1. trigonal Ga₄Al₂PAs₅ (P3m1, trigonal): GFN1-xTB (tight binding) shear modulus (VRH average) 30.02 GPa, Young's modulus (Voigt–Reuss–Hill average) 77.37 GPa, single-crystal elastic constant C11 108.3 GPa, single-crystal elastic constant C12 45.87 GPa, single-crystal elastic constant C13 29.69 GPa, single-crystal elastic constant C33 121.7 GPa